TASK gives interstitial O near the interface of SiO2 on GaN(1-100) (0.7 Å into the amorphous SiO2 from interface 1, bonded to 2 Ga + 1 Si at charge +2, bonded to 1 Ga + 1 Si at charge -2) (remark: one site in one model; shallow levels aren't counted; includes a wider rearrangement of the stack; the defect moves or rebonds away from this site) an equilibrium charge state with E_F = E_VBM of GaN of 2 e and a favored charge state under n-type-limit conditions, E_F = E_C of GaN of -2 e.

HSE06 gives a Ga dangling bond (backed by three N) with Mg in place of the Ga near the interface of Si3N4 on the polar faces of GaN (0.6 Å into the GaN from interface 1, the Ga face, (0001), of GaN against Si3N4) (remark: one site in one model; shallow levels aren't counted; the defect moves or rebonds away from this site) an equilibrium charge state with E_F = E_VBM of GaN of 0.00 e and a favored charge state under n-type-limit conditions, E_F = E_C of GaN of -2 e.